{"formula": "Au₂Cu", "sg": "I4/mmm", "xc": "OFR2", "average DOS within approximately ±0.4 eV of the Fermi level [states/eV per atom]": 0.283}
{"formula": "ordered Mg₀.₅Zn₀.₅Sc", "sg": "P4/mmm", "xc": "DFT (r2SCAN)", "average DOS within approximately ±0.4 eV of the Fermi level [states/eV per atom]": 0.848}
{"formula": "CsRbMgMnF₆", "sg": "Pmmm", "xc": "DFT-PBEsol", "net spin moment [Bohr magnetons per atom]": 0.50}
{"formula": "Ba₆NiAu", "sg": "P3̄1c", "xc": "DFT-PBEsol", "elastic stiffness c33 [GPa]": 28.73, "elastic stiffness c44 [GPa]": 8.16, "Poisson's ratio (Voigt–Reuss–Hill average)": 0.253, "longitudinal wave speed cL in a polycrystal [km s⁻¹]": 2.291, "S-wave velocity of the polycrystalline material [km s⁻¹]": 1.318, "θD^el [K]": 120.8}
{"formula": "LaTaO4", "sg": "Cmc21", "case": "(110) surface, 11.4 Å film", "xc": "DFT-PBEsol", "electron affinity χ [eV]": 1.81}
{"formula": "brownmillerite Sr₂MnGaO₅", "case": "neutral gallium interstitial, 36 atoms/cell", "xc": "HISS", "total magnetic moment per cell [μB]": 17, "maximum local spin moment [μB]": 3.764}
{"formula": "ScHfPd₄Pt₂", "sg": "P4̄m2", "xc": "DFT-PBEsol", "average DOS within approximately ±0.4 eV of the Fermi level [states/eV per atom]": 0.490, "energy of mixing ΔE_mix (reference states: ScHfPt₆ and ScHfPd₆, both in space group P4/mmm) [meV per atom]": -5.096}
{"formula": "Ti₂PdCu₂Zn₂", "sg": "R3̄m", "case": "neutral palladium-on-zinc antisite, 28-atom supercell, elemental reference states", "xc": "DFT-PBEsol", "remark": "doubtful: the cell isn't fully relaxed", "E_form [eV]": -0.09}
{"formula": "RbBaHgBi", "sg": "F4̄3m", "case": "(110) face, 11.9-Å-thick slab", "xc": "DFT-PBEsol", "calculated lowest direct bandgap [eV]": 0.833}
{"formula": "SbP₅", "sg": "Cm", "case": "arsenic at the phosphorus position (site 2 of 5), sublattice concentration 1/30", "xc": "DFT (LDA)", "remark": "doubtful: it includes the strain energy of another functional's geometry", "ΔE_sub [eV]": 0.11}
{"formula": "UAu₂", "sg": "P6/mmm", "case": "(101̄0) face, 4.1-Å-thick slab", "xc": "PBEsol+SOC", "remark": "not the ground state", "average DOS within approximately ±0.2 eV of the Fermi level [states/eV per atom]": 2.089}
{"formula": "CoSn₄", "sg": "P4/nbm", "case": "(100) face, 12.4-Å-thick slab", "xc": "hybrid DFT (HSE06)", "remark": "doubtful", "average DOS within approximately ±0.2 eV of the Fermi level [states/eV per atom]": 0.326}
{"formula": "NbRhCoGa", "sg": "I4̄m2", "case": "neutral niobium-on-rhodium antisite, 32 atoms/cell", "xc": "hybrid DFT (HSE06)", "average DOS within approximately ±0.4 eV of the Fermi level [states/eV per atom]": 0.308}
{"formula": "SrRh₂Sn₂", "sg": "P4/nmm", "xc": "SOGGA", "average DOS within approximately ±0.4 eV of the Fermi level [states/eV per atom]": 0.592}
{"formula": "WMn₂Ga", "sg": "Fm3̄m", "case": "(110) face, 6.2-Å-thick slab", "xc": "DFT (r2SCAN)", "calculated band gap [eV]": 0.00}
{"formula": "CoNiSi4", "sg": "Pmmn", "xc": "DFT (LDA)", "remark": "doubtful: it includes the strain energy of another functional's geometry", "formation enthalpy [eV/atom]": -0.49}